formula, symmetry, case, functional, remark, result
amorphous SiO2 with 4.1 OH/nm², -, "reaction O-[C4H12NSi]* + MoCl5 → O-MoCl4* + [C4H12NSi]Cl at a full inhibitor layer of bis(dimethylamino)dimethylsilane (bound by SiMe2(NMe2)2 + H* → SiC4H12N* + C2H7N; 2.1 per nm²), less one molecule per cell,, 1.45 nm² cell, gas at 10 Pa", transition-state theory on HSE06-D3(BJ)//r2SCAN+rVV10, not checked against measurements; one patch of a glass that a learned potential made; the reference layer relaxed to a lower form; the slab has a lower form; with estimated vibrations, "log10 of the surface reaction rate constant relative to the adsorbed state, k in s⁻¹, T = 400 °C -5.3"
amorphous InGaZnO_x (In/Ga/Zn molar ratio 1/2/1), -, "O atom (bonded to 1 In and 2 Ga; 2.44 Å from the defect) at interstitial H (charge +1; as a hydroxyl; nearest metals Zn at 2.4 Å, Ga at 2.4 Å, In at 2.4 Å, Ga at 2.8 Å and In at 2.8 Å)", LAK on r2SCAN geometries, such values missed their lab check; a learned potential made the glass, C_Q (e²qQ/h) of ¹⁷O 5.81 MHz
the reaction SiClI2* → SiI2* + Cl* on Ni/Si-terminated NiSi(111), -, -, harmonic transition-state theory on optB88-vdW//rev-vdW-DF2, the same calculation in rev-vdW-DF2 missed its lab check on barriers; the surface itself rearranges; a bond is so stretched that an adsorbate may be little more than its pieces, log10 of the backward rate constant in site⁻¹ s⁻¹ at 300 °C and unit coverages 5.1
cubic iridium, "Fm-3m, no. 225", "F bound to a monovacancy, F next to 9 Ir", r2SCAN, -, q_Bader(F) -0.64 e; Bader atomic volume of fluorine 8.7 Å^3
Si32C16O48H32 supercell representing OSG (SiCOH) with one CH2 bridge per three oxygen bridges, -, one Kr atom, transition-state theory on r2SCAN+rVV10, not checked against measurements; the glass is a bond-switching model; may hold only below about 10^5 Pa; uncertain by an order of magnitude or more; a real film may be far more permeable, "log10 P (P in mol m⁻¹ s⁻¹ Pa⁻¹, dilute gas, 25 °C, median of 5 cells) -29.7"
Si(111) with one Cl on each top Si atom, -, "etch step (*Si)2SiCl2 + HCl(g) → (*Si)SiCl3 + *SiH (HCl breaking the Si-Si back bond; once the site has reacted with 1 HCl), 1.15 nm² cell", ωB97M-V//r2SCAN+rVV10 with a CCSD(T) cluster correction, not checked against measurements; includes the strain of a crowded layer, "adsorption energy E_ads prior to reaction, with negative values for exothermic adsorption -0.15 eV; ΔE from the separated reactants to the product 0.10 eV"
"TiN (100), bare", -, "reaction butanal → C4H7O* + H* (by C-H scission, with the H going to the surface's N), 1.16 nm² cell", rev-vdW-DF2//r2SCAN+rVV10, r2SCAN+rVV10 missed its lab check on barriers; the path was followed in a higher electronic state, transition-state energy relative to the adsorbed state 1.07 eV; apparent barrier (transition state vs. separated reactants) -0.12 eV
conversion of H2O* + Cl* to HCl* + OH* on the Si-terminated (011) slab of RhSi in the MnP structure (unit cell with b < a < c), -, -, harmonic transition-state theory on r2SCAN+rVV10//rev-vdW-DF2, the same calculation in rev-vdW-DF2 missed its lab check on barriers, log10 of the backward rate constant in site⁻¹ s⁻¹ at 300 °C and unit coverages 11.8